{"compound": "Ta3V2W3", "space_group": "Immm", "method": "r2SCAN", "Ta-5d N(EF) per eV per Ta atom": 0.47, "V-3d N(EF) per eV per V atom": 1.16, "W-5d N(EF) per eV per W atom": 0.52}
{"compound": "K2ZnCl4", "space_group": "Pnma", "method": "r²SCAN+rVV10", "hull distance [meV atom⁻¹]": 8, "E_coh [eV/atom]": 3.21, "ρ [g/cm3]": 2.47}
{"compound": "La8Ag2Ga", "space_group": "C2/m", "method": "r2SCAN", "optical absorption per unit volume of a small spherical particle in water between 400 and 700 nm [μm²/μm³]": 18, "optical absorption per unit volume of a small spherical particle in water between 700 and 1350 nm [μm²/μm³]": 3.9}
{"compound": "MAB phase Mn2AlB2", "space_group": "Cmmm", "method": "r2SCAN", "ε1 at 633 nm": 2.2, "optical dielectric constant (imaginary part, 633 nm)": 17}
{"compound": "SrAu4Al4", "space_group": "I4/m", "method": "r2SCAN", "avg. Bader charge (Sr) [e]": 1.50, "avg. Bader charge (Au) [e]": -2.24, "avg. Bader charge (Al) [e]": 1.87}
{"compound": "La2Ir2Ge2C", "space_group": "C2/m", "method": "r2SCAN", "average interband ε₂ between 800 and 2500 nm": 20}
{"compound": "K6BaO4", "space_group": "P63mc", "method": "r2SCAN", "K 3p electron count per atom (filled states)": 6.0, "DOS-weighted average of E − E_VBM over occupied K 3p states [eV]": -13.57, "Ba 5p electron count per atom (filled states)": 5.9, "DOS-weighted average of E − E_VBM over occupied Ba 5p states [eV]": -10.67, "O 2p electron count per atom (filled states)": 5.4, "DOS-weighted average of E − E_VBM over occupied O 2p states [eV]": -0.57}
{"compound": "C8H14N4OS", "space_group": "P-1", "method": "r²SCAN+rVV10", "C45 [GPa]": -0.1, "C46 [GPa]": 0.1, "C56 [GPa]": 2.4}